First-principles data

Within r2SCAN, cubic Eu3Sb5O12 in I-43m, #217 is found to have a hole effective density of states (Nv) at 300 K of 6e+20 cm⁻³, an energy separation to the next valence band of the same spin of 0.00 eV and a splitting between the highest spin-up and highest spin-down valence states of 0.13 eV.
Within r2SCAN, trigonal Rb2Pu(PO4)2 in P-3, #147 is found to have a hole effective density of states (Nv) at 300 K of 1.1e+21 cm⁻³, an energy separation to the next valence band of the same spin of 0.09 eV and a splitting between the highest spin-up and highest spin-down valence states of 0.86 eV.
cubic Fr2KYbCl6 in Fm-3m, #225 was studied in r2SCAN+rVV10, where its hole effective density of states (Nv) at 300 K equals 2.2e+20 cm⁻³, its energy separation to the next valence band of the same spin equals 0.00 eV and its splitting between the highest spin-up and highest spin-down valence states equals 0.15 eV.
Within r2SCAN+U, monoclinic KLi2MoF6 in C2, #5 is found to have a hole effective density of states (Nv) at 300 K of 2.4e+21 cm⁻³ and an energy separation to the next valence band of the same spin of 0.01 eV.